{"compound": "tetragonal Cu2ErGe2(112) surface", "space_group": "I4/mmm", "method": "r²SCAN", "work function [eV]": 4.43}
{"compound": "orthorhombic MgO6Pt3", "space_group": "Cmmm", "method": "r²SCAN", "calculated band gap [eV]": 0.54}